[r²SCAN molecular dynamics] fluorinated wurtzite ZnO(0001), with 5.6 bridging F per nm², recoil ejection of O from the surface, outward normal impulse on the oxygen atom, bound to the surface via 4 zinc neighbors and recessed 1.69 Å from the highest atom, recoil energy 8.959 eV, one trajectory in a 1.08 nm² cell at 0 K: E⊥(O) at t = 5.26 fs = 8.28 eV, E⊥(O) at t = 10.82 fs = 7.03 eV, E⊥(O) at t = 15.9 fs = 5.50 eV, E⊥(O) at t = 23.02 fs = 3.36 eV, E⊥(O) at t = 32.09 fs = 1.81 eV, E⊥(O) at t = 43.14 fs = 1.27 eV